First-principles data

1. RbHoS2(11-20) surface (space group #166), 6.0 Å film: DFT-PBEsol (remark: not the ground state) largest on-site spin moment 3.793 μB